Q: What does transition-state theory on HSE06-D3(BJ)//r2SCAN+rVV10 give for Mo(CO)6 adsorbed on a full inhibitor layer of 2,2,6,6-tetramethyl-3,5-heptanedione (enol) (bound by Hthd + OH* → C11H19O2* + H2O; 1.4 per nm²), less one molecule per cell, on OH-terminated amorphous SiO2 (4.1 OH nm⁻²) (surface cell area 1.45 nm²) (remark: not checked against measurements; one patch of a glass that a learned potential made; the slab has a lower form; with estimated vibrations)?
A: The Ea(molecular desorption, 250 °C) in the Arrhenius rate law is 0.80 eV, the log10 of the rate coefficient for molecular desorption in s⁻¹ at 150 °C is 6.8, the log10 of the rate coefficient for molecular desorption in s⁻¹ at 250 °C is 8.7 and the log10 of the rate coefficient for molecular desorption in s⁻¹ at 350 °C is 9.9.

Q: What does transition-state theory on HSE06-D3(BJ)//r2SCAN+rVV10 give for isopropoxodimethylaluminium adsorbed on OH-terminated amorphous HfO2 (6.7 OH nm⁻²) (surface cell area 1.19 nm²) (remark: not checked against measurements; includes a rearrangement of the surface; one patch of a glass that a learned potential made)?
A: The Ea(molecular desorption, 250 °C) in the Arrhenius rate law is 2.72 eV, the log10 of the rate coefficient for molecular desorption in s⁻¹ at 150 °C is -11.6, the log10 of the rate coefficient for molecular desorption in s⁻¹ at 250 °C is -5.4, the log10 of the rate coefficient for molecular desorption in s⁻¹ at 350 °C is -1.2 and the log10 of the rate coefficient for molecular desorption in s⁻¹ at 450 °C is 1.9.